At the ωB97M-V//ωB97X-D3(BJ) level, the gas-phase fragmentation of SnCl3I⁺ to I⁺ and neutral SnCl3 (remark: not checked against measurements) shows a dissociation energy (T = 0 K) of 2.82 eV.

At the ωB97M-V//ωB97X-D3(BJ) level, the gas-phase dissociation MoCl4(OEt)⁻ → MoCl3(OEt) + Cl⁻ (remark: not checked against measurements) shows a dissociation energy (T = 0 K) of 2.46 eV.

According to ωB97M-V//ωB97X-D3(BJ), the gas-phase dissociation RhF6⁻ → RhF5 + F⁻ (remark: not checked against measurements; far from the other functionals) has a dissociation energy (T = 0 K) of 5.14 eV.

According to ωB97M-V//ωB97X-D3(BJ), the unimolecular decomposition OsO⁻ → Os⁻ + O in vacuum (remark: not checked against measurements) has a dissociation energy (T = 0 K) of 6.07 eV.

According to ωB97M-V//ωB97X-D3(BJ), Ru(CO)(PH3)⁻(g) → Ru(PH3)⁻(g) + CO(g) (remark: not checked against measurements; unsure, as CCSD(T) disagrees; a ground state's spin is unsure; spin-contaminated) has a dissociation energy (T = 0 K) of 2.28 eV.

At the ωB97M-V//ωB97X-D3(BJ) level, the gas-phase reaction PFBr⁻ → PBr⁻ + F (remark: not checked against measurements) shows a dissociation energy (T = 0 K) of 4.93 eV.

According to ωB97M-V//ωB97X-D3(BJ), the gas-phase dissociation SiH(OEt)2⁻ → Si(OEt)2⁻ + H (remark: not checked against measurements) has a dissociation energy (T = 0 K) of 3.28 eV.

At the ωB97M-V//ωB97X-D3(BJ) level, the gas-phase dissociation Rh(C5Me5)(CO)2⁺ → Rh(CO)2 + C5Me5⁺ (remark: not checked against measurements) shows a dissociation energy (T = 0 K) of 3.98 eV.

At the ωB97M-V//ωB97X-D3(BJ) level, the gas-phase reaction GaOF⁻ → GaO⁻ + F (remark: not checked against measurements) shows a dissociation energy (T = 0 K) of 3.82 eV.

At the ωB97M-V//ωB97X-D3(BJ) level, the gas-phase dissociation Ga(tBu)⁺ → Ga + tBu⁺ (remark: not checked against measurements) shows a dissociation energy (T = 0 K) of 1.95 eV.

At the ωB97M-V//ωB97X-D3(BJ) level, the gas-phase fragmentation of precursor ion CoBr(CO)⁺ to product ion CoBr⁺ and neutral CO (remark: not checked against measurements) shows a dissociation energy (T = 0 K) of 1.49 eV.

At the ωB97M-V//ωB97X-D3(BJ) level, the gas-phase dissociation P(SH)3⁺ → P(SH)2⁺ + SH (remark: not checked against measurements) shows a dissociation energy (T = 0 K) of 1.46 eV.

According to ωB97M-V//ωB97X-D3(BJ), gas-phase fragmentation of the WO2(NH2)⁻ anion to O⁻ and neutral WO(NH2) (remark: not checked against measurements) has a dissociation energy (T = 0 K) of 7.81 eV.

According to ωB97M-V//ωB97X-D3(BJ), the gas-phase dissociation MoCpBr⁺ → MoCp⁺ + Br (remark: not checked against measurements) has a dissociation energy (T = 0 K) of 3.76 eV.

According to ωB97M-V//ωB97X-D3(BJ), the gas-phase dissociation ZnMe(Me-amd)⁺ → ZnMe⁺ + Me-amd (Me-amd: N,N'-dimethylacetamidinato) (remark: not checked against measurements) has a dissociation energy (T = 0 K) of 3.59 eV.

According to ωB97M-V//ωB97X-D3(BJ), the gas-phase fragmentation of precursor ion GaCl(NH2)⁺ to product ion GaCl⁺ and neutral NH2 (remark: not checked against measurements) has a dissociation energy (T = 0 K) of 3.80 eV.

At the ωB97M-V//ωB97X-D3(BJ) level, the gas-phase dissociation Mo(tBu)F5⁺ (in loosely held pieces) → Mo(tBu)F4⁺ (as loosely held pieces) + F (remark: not checked against measurements) shows a dissociation energy (T = 0 K) of 3.96 eV.

At the ωB97M-V//ωB97X-D3(BJ) level, the breakup of free IrH(PF3)⁺ into the PF3⁺ fragment ion and its neutral partner IrH (remark: not checked against measurements; unsure, as CCSD(T) disagrees; includes a large, rough spin-orbit shift) shows a dissociation energy (T = 0 K) of 5.60 eV.

According to ωB97M-V//ωB97X-D3(BJ), the gas-phase dissociation InMe2(OiPr)⁺ → InMe(OiPr)⁺ + CH3 (remark: not checked against measurements) has a dissociation energy (T = 0 K) of 0.92 eV.

According to ωB97M-V//ωB97X-D3(BJ), the gas-phase reaction NiOCl⁻ → NiO⁻ + Cl (remark: not checked against measurements; a ground state's spin is unsure) has a dissociation energy (T = 0 K) of 5.54 eV.

At the ωB97M-V//ωB97X-D3(BJ) level, the gas-phase dissociation NMe3⁺ → CH2NMe2⁺ + H (parent molecule: trimethylamine) (remark: not checked against measurements) shows a dissociation energy (T = 0 K) of 1.65 eV.

According to ωB97M-V//ωB97X-D3(BJ), the gas-phase dissociation Ga(OAc)⁻ → Ga⁻ + OAc (remark: not checked against measurements; an atom's spin-orbit lowering may be too small; more diffuse functions might bind the anion more; the ion is at best metastable) has a dissociation energy (T = 0 K) of 4.53 eV.

At the ωB97M-V//ωB97X-D3(BJ) level, the gas-phase dissociation triaz⁺ → (CH3)2CHNN⁺ (as loosely held pieces) + NiPr (parent molecule: the neutral radical of the 1,3-diisopropyltriazenido ligand) (remark: not checked against measurements) shows a dissociation energy (T = 0 K) of 1.42 eV.

According to ωB97M-V//ωB97X-D3(BJ), MgBr⁻ → Br⁻ + Mg (gas phase) (remark: not checked against measurements) has a dissociation energy (T = 0 K) of 0.86 eV.

At the ωB97M-V//ωB97X-D3(BJ) level, the gas-phase fragmentation of precursor ion RhCl(OH)⁺ to product ion RhCl⁺ and neutral OH (remark: not checked against measurements) shows a dissociation energy (T = 0 K) of 2.14 eV.

According to ωB97M-V//ωB97X-D3(BJ), the gas-phase dissociation Rh(NH2)(chd)⁻ → Rh(NH2)⁻ + chd (chd: 1,3-cyclohexadiene) (remark: not checked against measurements; spin-contaminated) has a dissociation energy (T = 0 K) of 2.35 eV.

According to ωB97M-V//ωB97X-D3(BJ), the gas-phase dissociation Zr(NH2)3(NMe2)⁺ → Zr(NH2)3 + NMe2⁺ (remark: not checked against measurements; a ground state's spin is unsure; the ion is taken intact, though it has a lower isomer) has a dissociation energy (T = 0 K) of 5.45 eV.

At the ωB97M-V//ωB97X-D3(BJ) level, the gas-phase dissociation CH2NMe2⁺ → NMe2⁺ + CH2 (parent molecule: dimethylaminomethyl radical) (remark: not checked against measurements; a ground state's spin is unsure; the ion is taken intact, though it has a lower isomer) shows a dissociation energy (T = 0 K) of 7.44 eV.

At the ωB97M-V//ωB97X-D3(BJ) level, the gas-phase dissociation SiF2Cl2⁻ → SiF2Cl⁻ + Cl (remark: not checked against measurements) shows a dissociation energy (T = 0 K) of 2.68 eV.

According to ωB97M-V//ωB97X-D3(BJ), the gas-phase dissociation AlMe2(NH2)⁻ → AlMe2 + NH2⁻ (remark: not checked against measurements; more diffuse functions might bind the anion more; the ion is at best metastable) has a dissociation energy (T = 0 K) of 3.69 eV.

At the ωB97M-V//ωB97X-D3(BJ) level, the gas-phase dissociation CuHF⁻ → CuH + F⁻ (remark: not checked against measurements) shows a dissociation energy (T = 0 K) of 2.97 eV.

According to ωB97M-V//ωB97X-D3(BJ), the gas-phase Cl-loss channel [SnCl2(OH)2]⁺ → [SnCl(OH)2]⁺ + Cl (remark: not checked against measurements) has a dissociation energy (T = 0 K) of 1.06 eV.